r²SCAN+rVV10 run on ordered Zr0.5Ti0.5S2 (space group P4/nbm), Pban starting model finished: volume per atom = 19.6 Å³ per atom